PBEsol+SOC run on cesium osmium chloride Cs2OsCl6 (space group Fm-3m), (111)-oriented surface, film thickness 11.7 Å finished: ionization potential = 5.1 eV